Relaxed structures from a DFT study of Se on Si's site at the 90° Shockley partial in Si (Fd-3m)

They can include metastable forms and reference structures, such as a clean host or a free molecule. Learned potentials proposed many of the starting structures, and made any amorphous part.

The defect in the dipole's cell (SeSi575, charge +1, net moment 1 μB), relaxed in r2SCAN:
576
Lattice="18.8433 -18.9121 -0.0004 21.0148 18.9121 -0.0003 0 0 15.3992" pbc="T T T"
Si 16.455 -12.989 0.043
Si 23.082 -12.992 0.044
Si 18.67 -12.203 0.037
Si 25.255 -12.16 0.037
Si 11.927 -9.852 0.028
Si 7.478 -6.658 0.048
Si 9.707 -5.788 0.044
Si 30.713 5.785 0.037
Si 32.944 6.658 0.045
Si 26.255 9.06 0.001
Si 28.496 9.854 0.029
Si 15.167 12.18 0.023
Si 21.758 12.211 0.035
Si 17.344 13 0.034
Si 23.972 12.998 0.045
Si 21.009 -16.152 0.097
Si 16.554 -15.348 0.081
Si 9.698 -3.371 0.065
Si 31.758 -2.888 0.113
Si 5.071 -2.748 0.105
Si 35.355 2.76 0.092
Si 8.648 2.899 0.127
Si 30.707 3.361 0.06
Si 4.342 3.568 0.099
Si 17.252 15.352 0.091
Si 23.876 15.358 0.087
Si 19.425 16.163 0.089
Si 37.929 -0.395 0.16
Si 2.485 0.404 0.186
Si 35.657 0.401 0.214
Si 4.742 -0.392 0.257
Si 31.246 -0.619 0.437
Si 9.094 0.621 0.53
Si 11.362 0.63 1.423
Si 29.012 -0.618 1.472
Si 15.74 -0.394 1.694
Si 26.417 -3.594 1.824
Si 13.148 -3.473 1.823
Si 19.89 -3.543 1.836
Si 28.631 -2.907 1.809
Si 15.448 -2.74 1.821
Si 22.122 -2.737 1.833
Si 22.36 -0.385 1.793
Si 18.001 0.397 1.761
Si 24.596 0.419 1.77
Si 18.282 2.746 1.818
Si 24.951 2.759 1.842
Si 11.776 2.912 1.783
Si 13.99 3.598 1.802
Si 20.517 3.551 1.835
Si 14.053 5.937 1.842
Si 15.292 -9.838 1.926
Si 21.943 -9.846 1.919
Si 28.519 -9.8 1.869
Si 17.524 -9.055 1.917
Si 24.139 -9.041 1.911
Si 30.738 -6.796 1.869
Si 17.555 -6.692 1.877
Si 24.156 -6.698 1.873
Si 13.085 -5.854 1.878
Si 19.786 -5.902 1.872
Si 26.362 -5.931 1.854
Si 27.25 3.505 1.856
Si 20.63 5.91 1.869
Si 27.329 5.878 1.894
Si 16.257 6.707 1.862
Si 22.862 6.702 1.881
Si 9.686 6.797 1.861
Si 16.28 9.052 1.899
Si 22.899 9.064 1.917
Si 11.904 9.802 1.869
Si 25.131 9.848 1.93
Si 18.478 9.853 1.913
Si 17.693 -16.142 2.012
Si 19.892 -15.349 2.012
Si 13.09 -13.016 1.974
Si 19.785 -12.994 1.967
Si 15.317 -12.209 1.962
Si 21.983 -12.199 1.962
Si 10.814 -9.026 1.955
Si 10.828 -6.62 1.957
Si 32.912 -5.979 1.955
Si 6.322 -5.888 1.978
Si 32.858 -3.646 2.02
Si 6.25 -3.515 2.015
Si 34.988 -2.76 2.018
Si 8.47 -2.649 2.026
Si 31.952 2.659 2.011
Si 5.441 2.769 2.034
Si 34.176 3.524 2.005
Si 7.568 3.661 2.039
Si 7.508 5.992 1.968
Si 29.594 6.625 1.955
Si 29.611 9.031 1.954
Si 18.444 12.207 1.954
Si 25.11 12.218 1.964
Si 20.641 13.003 1.963
Si 20.54 15.359 2.007
Si 22.736 16.152 2.017
Si 1.404 -0.401 2.096
Si 39.004 0.409 2.082
Si 34.599 -0.417 2.164
Si 5.813 0.423 2.202
Si 32.31 0.312 2.3
Si 8.091 -0.311 2.388
Si 12.374 -0.303 3.42
Si 28.031 0.318 3.47
Si 25.736 -0.396 3.627
Si 14.667 0.408 3.595
Si 29.647 -3.753 3.749
Si 25.415 -2.739 3.74
Si 12.025 -2.645 3.74
Si 19.062 -0.398 3.703
Si 21.308 0.414 3.721
Si 14.995 2.752 3.721
Si 17.217 3.542 3.746
Si 10.773 3.758 3.735
Si 18.637 -9.841 3.846
Si 25.224 -9.825 3.839
Si 27.42 -9.052 3.796
Si 14.169 -9.047 3.847
Si 20.852 -9.048 3.839
Si 14.196 -6.666 3.808
Si 20.881 -6.69 3.801
Si 27.421 -6.733 3.781
Si 29.64 -6.057 3.779
Si 16.45 -5.901 3.797
Si 23.095 -5.887 3.794
Si 16.547 -3.538 3.754
Si 23.195 -3.531 3.758
Si 18.806 -2.75 3.757
Si 28.391 2.661 3.756
Si 21.598 2.763 3.761
Si 23.858 3.557 3.771
Si 17.322 5.899 3.784
Si 23.966 5.918 3.806
Si 10.779 6.063 3.775
Si 12.998 6.738 3.774
Si 19.538 6.699 3.797
Si 26.219 6.686 3.822
Si 13.002 9.057 3.795
Si 19.573 9.056 3.833
Si 15.198 9.835 3.829
Si 21.787 9.85 3.846
Si 21.01 -16.151 3.943
Si 16.557 -15.346 3.929
Si 16.457 -12.987 3.891
Si 23.084 -12.991 3.892
Si 18.672 -12.2 3.886
Si 25.256 -12.158 3.887
Si 11.93 -9.847 3.879
Si 7.478 -6.657 3.899
Si 9.707 -5.787 3.894
Si 9.697 -3.371 3.916
Si 35.36 2.76 3.939
Si 30.724 3.381 3.906
Si 4.342 3.569 3.947
Si 30.719 5.797 3.89
Si 32.949 6.666 3.894
Si 26.254 9.064 3.855
Si 28.496 9.856 3.88
Si 15.171 12.168 3.871
Si 21.758 12.21 3.882
Si 17.344 13 3.883
Si 23.973 12.998 3.893
Si 17.25 15.352 3.931
Si 23.878 15.357 3.933
Si 19.425 16.162 3.938
Si 31.773 -2.886 3.955
Si 5.073 -2.749 3.951
Si 37.942 -0.394 4.015
Si 2.49 0.405 4.021
Si 8.647 2.898 3.977
Si 4.745 -0.393 4.098
Si 35.679 0.402 4.063
Si 31.322 -0.607 4.329
Si 9.091 0.62 4.381
Si 29.073 -0.616 5.31
Si 11.358 0.629 5.274
Si 15.737 -0.394 5.548
Si 28.647 -2.898 5.648
Si 22.413 -0.384 5.625
Si 17.996 0.398 5.62
Si 24.678 0.408 5.58
Si 11.775 2.911 5.634
Si 28.519 -9.798 5.718
Si 30.738 -6.788 5.713
Si 17.559 -6.689 5.727
Si 24.163 -6.692 5.722
Si 13.085 -5.853 5.728
Si 19.792 -5.898 5.721
Si 26.369 -5.923 5.701
Si 26.431 -3.584 5.668
Si 13.147 -3.472 5.674
Si 19.898 -3.539 5.684
Si 15.447 -2.74 5.672
Si 22.134 -2.733 5.679
Si 18.28 2.748 5.671
Si 24.971 2.754 5.683
Si 27.273 3.487 5.69
Si 13.989 3.598 5.654
Si 20.516 3.553 5.688
Si 14.052 5.937 5.695
Si 20.628 5.912 5.721
Si 27.338 5.866 5.737
Si 16.257 6.704 5.714
Si 22.861 6.704 5.734
Si 9.685 6.798 5.711
Si 16.282 9.048 5.75
Si 11.903 9.808 5.717
Si 13.096 -13.011 5.822
Si 19.79 -12.989 5.816
Si 15.323 -12.204 5.811
Si 21.987 -12.195 5.811
Si 15.296 -9.834 5.776
Si 21.948 -9.841 5.768
Si 17.528 -9.051 5.766
Si 10.815 -9.024 5.805
Si 24.143 -9.036 5.76
Si 10.828 -6.619 5.808
Si 32.918 -5.986 5.801
Si 6.321 -5.887 5.829
Si 7.507 5.993 5.818
Si 29.598 6.628 5.806
Si 29.612 9.034 5.807
Si 22.898 9.066 5.769
Si 18.48 9.85 5.761
Si 25.129 9.851 5.783
Si 18.449 12.202 5.797
Si 25.108 12.221 5.816
Si 20.646 13 5.811
Si 20.548 15.355 5.85
Si 17.704 -16.137 5.858
Si 19.9 -15.344 5.86
Si 32.869 -3.655 5.856
Si 6.248 -3.514 5.866
Si 34.998 -2.762 5.865
Si 8.468 -2.648 5.877
Si 1.43 -0.399 5.938
Si 39.047 0.417 5.915
Si 31.966 2.665 5.859
Si 5.438 2.769 5.883
Si 34.187 3.53 5.851
Si 7.567 3.661 5.889
Si 22.742 16.152 5.863
Si 34.635 -0.415 6.019
Si 5.805 0.422 6.052
Si 8.085 -0.311 6.238
Si 32.355 0.326 6.18
Si 12.369 -0.304 7.27
Si 28.071 0.316 7.322
Si 14.661 0.407 7.445
Si 19.086 -0.397 7.546
Si 25.769 -0.394 7.477
Si 27.422 -9.047 7.645
Si 27.423 -6.727 7.63
Si 29.643 -6.052 7.628
Si 16.453 -5.899 7.646
Si 23.101 -5.882 7.642
Si 29.65 -3.748 7.595
Si 16.552 -3.536 7.603
Si 23.205 -3.526 7.606
Si 18.813 -2.748 7.605
Si 25.428 -2.735 7.586
Si 12.024 -2.646 7.59
Si 21.346 0.409 7.558
Si 28.404 2.661 7.605
Si 14.994 2.75 7.571
Si 21.609 2.761 7.607
Si 17.215 3.542 7.597
Si 23.871 3.548 7.615
Si 10.772 3.76 7.585
Si 17.322 5.899 7.635
Si 10.779 6.065 7.625
Si 12.996 6.746 7.625
Si 19.537 6.701 7.649
Si 13 9.068 7.646
Si 16.466 -12.979 7.74
Si 23.084 -12.989 7.743
Si 18.68 -12.195 7.736
Si 25.256 -12.156 7.737
Si 11.932 -9.844 7.728
Si 18.642 -9.836 7.696
Si 25.226 -9.822 7.689
Si 14.171 -9.045 7.697
Si 20.857 -9.044 7.688
Si 7.476 -6.655 7.749
Si 14.199 -6.664 7.657
Si 20.886 -6.686 7.65
Si 9.706 -5.787 7.745
Si 30.725 5.799 7.741
Si 23.971 5.911 7.653
Si 26.225 6.677 7.666
Si 32.955 6.669 7.742
Si 19.572 9.058 7.684
Si 26.256 9.058 7.702
Si 15.2 9.833 7.681
Si 21.787 9.852 7.697
Si 28.495 9.858 7.73
Si 15.178 12.166 7.718
Si 21.758 12.212 7.734
Si 17.355 12.99 7.728
Si 23.972 13 7.745
Si 21.01 -16.15 7.795
Si 16.573 -15.337 7.778
Si 9.696 -3.371 7.766
Si 31.784 -2.897 7.786
Si 5.071 -2.747 7.804
Si 38.005 -0.391 7.844
Si 35.38 2.772 7.781
Si 8.646 2.899 7.827
Si 30.737 3.381 7.752
Si 4.343 3.57 7.798
Si 17.272 15.34 7.764
Si 23.876 15.36 7.785
Si 19.442 16.159 7.78
Si 2.485 0.405 7.88
Si 35.775 0.424 7.865
Si 4.742 -0.391 7.954
Si 31.345 -0.621 8.168
Si 9.088 0.621 8.23
Si 11.356 0.63 9.124
Si 29.099 -0.595 9.195
Si 15.74 -0.394 9.392
Si 24.706 0.402 9.436
Si 26.438 -3.575 9.519
Si 13.148 -3.472 9.523
Si 19.903 -3.537 9.533
Si 28.654 -2.877 9.492
Si 15.447 -2.74 9.52
Si 22.141 -2.732 9.529
Si 22.431 -0.385 9.478
Si 18.002 0.397 9.458
Si 18.283 2.746 9.517
Si 24.977 2.751 9.534
Si 11.774 2.911 9.483
Si 27.277 3.483 9.538
Si 13.988 3.598 9.503
Si 20.519 3.552 9.532
Si 14.052 5.936 9.543
Si 15.299 -9.832 9.626
Si 21.95 -9.839 9.619
Si 28.521 -9.791 9.568
Si 17.53 -9.049 9.616
Si 24.146 -9.031 9.61
Si 30.735 -6.768 9.57
Si 17.561 -6.687 9.576
Si 24.167 -6.687 9.572
Si 13.085 -5.853 9.577
Si 19.794 -5.896 9.57
Si 26.374 -5.915 9.551
Si 20.63 5.91 9.568
Si 27.34 5.864 9.587
Si 16.257 6.705 9.565
Si 22.863 6.702 9.58
Si 9.687 6.803 9.561
Si 16.282 9.049 9.603
Si 22.899 9.064 9.617
Si 11.903 9.822 9.571
Si 25.13 9.849 9.63
Si 18.48 9.851 9.614
Si 17.703 -16.138 9.713
Si 19.899 -15.345 9.713
Si 13.104 -13.003 9.67
Si 19.79 -12.989 9.668
Si 15.33 -12.201 9.66
Si 21.988 -12.194 9.662
Si 10.816 -9.024 9.655
Si 10.828 -6.619 9.658
Si 32.927 -5.992 9.652
Si 6.32 -5.886 9.679
Si 32.902 -3.657 9.675
Si 6.247 -3.514 9.717
Si 35.038 -2.78 9.701
Si 8.467 -2.648 9.727
Si 31.993 2.672 9.705
Si 5.44 2.771 9.734
Si 34.21 3.539 9.701
Si 7.568 3.664 9.74
Si 7.509 5.996 9.668
Si 29.598 6.63 9.652
Si 29.612 9.036 9.655
Si 18.449 12.204 9.653
Si 25.109 12.219 9.665
Si 20.645 13.002 9.664
Si 20.545 15.358 9.706
Si 22.74 16.154 9.718
Si 1.421 -0.398 9.802
Si 34.798 -0.425 9.813
Si 32.595 0.351 9.83
Si 39.031 0.415 9.788
Si 5.806 0.423 9.905
Si 8.086 -0.31 10.089
Si 12.372 -0.303 11.118
Si 28.106 0.317 11.225
Si 14.665 0.407 11.291
Si 25.434 -2.737 11.443
Si 12.025 -2.645 11.44
Si 19.077 -0.398 11.388
Si 25.786 -0.397 11.353
Si 21.331 0.411 11.394
Si 14.995 2.75 11.419
Si 17.217 3.541 11.445
Si 10.773 3.759 11.434
Si 18.64 -9.838 11.546
Si 25.23 -9.815 11.539
Si 14.171 -9.047 11.546
Si 20.855 -9.046 11.538
Si 27.428 -9.036 11.495
Si 14.198 -6.666 11.507
Si 20.884 -6.687 11.5
Si 27.428 -6.712 11.482
Si 29.648 -6.015 11.488
Si 16.452 -5.9 11.495
Si 23.1 -5.884 11.493
Si 29.632 -3.691 11.462
Si 16.55 -3.538 11.451
Si 23.206 -3.527 11.458
Si 18.811 -2.749 11.452
Si 28.397 2.666 11.464
Si 21.606 2.761 11.453
Si 23.867 3.55 11.46
Si 17.323 5.898 11.485
Si 23.969 5.913 11.5
Si 10.779 6.064 11.473
Si 12.997 6.742 11.472
Si 19.538 6.699 11.497
Si 26.224 6.678 11.513
Si 13.001 9.062 11.492
Si 19.573 9.057 11.535
Si 15.198 9.835 11.532
Si 21.787 9.851 11.546
Si 21.012 -16.148 11.647
Si 16.567 -15.343 11.632
Si 16.461 -12.984 11.592
Si 23.087 -12.987 11.593
Si 18.676 -12.198 11.587
Si 25.26 -12.151 11.587
Si 11.932 -9.846 11.578
Si 7.477 -6.656 11.599
Si 9.706 -5.787 11.594
Si 9.696 -3.371 11.616
Si 31.818 -2.974 11.624
Si 35.371 2.765 11.642
Si 30.727 3.375 11.593
Si 4.344 3.572 11.649
Si 30.727 5.797 11.581
Si 32.955 6.666 11.591
Si 26.256 9.059 11.55
Si 28.495 9.857 11.58
Si 15.175 12.17 11.577
Si 21.758 12.211 11.584
Si 17.351 12.992 11.585
Si 23.972 12.999 11.595
Si 17.264 15.342 11.634
Si 23.876 15.359 11.637
Si 19.435 16.161 11.64
Si 5.071 -2.747 11.655
Si 37.97 -0.393 11.725
Si 2.487 0.406 11.736
Si 8.647 2.899 11.677
Se 31.471 -0.583 11.77
Si 4.742 -0.391 11.806
Si 35.719 0.413 11.775
Si 9.09 0.62 12.08
Si 11.359 0.629 12.973
Si 15.741 -0.395 13.241
Si 28.798 -0.589 13.254
Si 22.397 -0.383 13.316
Si 18.002 0.397 13.307
Si 24.655 0.409 13.273
Si 11.775 2.911 13.333
Si 28.52 -9.795 13.417
Si 30.733 -6.782 13.414
Si 17.556 -6.692 13.425
Si 24.154 -6.698 13.424
Si 13.085 -5.854 13.427
Si 19.789 -5.9 13.419
Si 26.36 -5.932 13.408
Si 26.415 -3.597 13.382
Si 13.148 -3.473 13.372
Si 19.896 -3.541 13.381
Si 28.632 -2.898 13.399
Si 15.448 -2.74 13.369
Si 22.132 -2.734 13.376
Si 18.283 2.746 13.366
Si 24.963 2.753 13.382
Si 27.262 3.49 13.391
Si 13.99 3.597 13.352
Si 20.519 3.551 13.381
Si 14.053 5.936 13.392
Si 20.63 5.91 13.418
Si 27.335 5.868 13.435
Si 16.258 6.705 13.414
Si 22.863 6.702 13.429
Si 9.686 6.801 13.41
Si 11.903 9.812 13.414
Si 13.087 -13.021 13.524
Si 19.788 -12.992 13.518
Si 15.317 -12.213 13.511
Si 21.985 -12.198 13.512
Si 15.292 -9.84 13.476
Si 21.944 -9.845 13.468
Si 17.524 -9.056 13.466
Si 10.815 -9.026 13.504
Si 24.14 -9.04 13.46
Si 10.828 -6.62 13.507
Si 32.909 -5.973 13.497
Si 6.321 -5.887 13.529
Si 31.939 2.662 13.547
Si 7.508 5.994 13.517
Si 29.597 6.621 13.5
Si 16.282 9.049 13.453
Si 29.612 9.03 13.503
Si 22.899 9.065 13.467
Si 25.13 9.849 13.479
Si 18.479 9.851 13.464
Si 18.448 12.204 13.507
Si 25.109 12.219 13.514
Si 20.644 13.002 13.515
Si 17.7 -16.14 13.566
Si 19.897 -15.347 13.564
Si 32.875 -3.63 13.588
Si 6.248 -3.514 13.567
Si 35.01 -2.766 13.565
Si 8.468 -2.648 13.577
Si 39.027 0.413 13.647
Si 5.44 2.77 13.584
Si 34.177 3.515 13.553
Si 7.568 3.663 13.589
Si 20.543 15.357 13.56
Si 22.738 16.153 13.569
Si 1.419 -0.4 13.654
Si 34.609 -0.427 13.692
Si 5.808 0.423 13.755
Si 8.088 -0.31 13.939
Si 32.311 0.314 13.86
Si 12.374 -0.304 14.967
Si 14.667 0.407 15.141
Si 27.844 0.358 15.145
Si 19.073 -0.398 15.241
Si 25.613 -0.397 15.231
Si 27.418 -9.057 15.346
Si 27.415 -6.739 15.333
Si 29.636 -6.074 15.337
Si 16.45 -5.902 15.345
Si 23.088 -5.893 15.344
Si 29.641 -3.775 15.32
Si 16.549 -3.539 15.301
Si 23.182 -3.539 15.31
Si 18.81 -2.75 15.302
Si 25.399 -2.749 15.299
Si 12.026 -2.646 15.289
Si 21.326 0.411 15.25
Si 28.354 2.676 15.328
Si 14.996 2.75 15.269
Si 21.602 2.761 15.305
Si 17.218 3.54 15.295
Si 23.862 3.552 15.312
Si 10.774 3.76 15.283
Si 17.323 5.897 15.334
Si 10.78 6.065 15.323
Si 12.998 6.742 15.321
Si 19.538 6.699 15.347
Si 13.001 9.063 15.341
Si 18.635 -9.843 15.396
Si 25.221 -9.828 15.39
Si 14.167 -9.05 15.396
Si 20.849 -9.051 15.388
Si 14.196 -6.668 15.356
Si 20.875 -6.694 15.35
Si 23.968 5.914 15.351
Si 26.222 6.68 15.365
Si 19.573 9.057 15.385
Si 15.195 9.842 15.377
Si 21.787 9.851 15.396
